DFT results

We ran PBEsol on Hf₈B₃C₅ (I4/mmm) (remark: doubtful) and found that its formation energy referenced to the Fm3̄m phases of HfC and HfB is 18.55 meV atom⁻¹.
When Hf4B3C (Pm-3m) is calculated with r²SCAN (remark: doubtful), the formation energy referenced to the Fm3̄m phases of HfC and HfB is 28.24 meV atom⁻¹.